Simulation summary

C at the Σ9 (114)[1-10] symmetric tilt grain boundary in fcc Ir, interstitial, 3.19 solute atoms per nm²; PBEsol + Landauer transport (remark: the same calculation in r2SCAN missed its lab check on pure metals' clean boundaries; a lower structure may exist; may not be converged); solute contribution to the specific grain boundary resistance: 0.075 fΩ m²; RA product: 0.618 fΩ m²; mean electron reflectivity: 56.1 %; G/A (Landauer): 0.9070 ×10¹⁵ S/m²
S at the Σ3 (112)[1-10] symmetric tilt grain boundary (coherent twin) in bcc W, substituting for W, 1.36 solute atoms per nm²; r²SCAN + Landauer transport (remark: this method missed its lab check on pure metals' clean boundaries; the functionals differ widely on the added resistance; may not be converged); solute contribution to the specific grain boundary resistance: 0.176 fΩ m²; RA product: 1.17 fΩ m²; mean electron reflectivity: 49.5 %; G/A (Landauer): 0.4230 ×10¹⁵ S/m²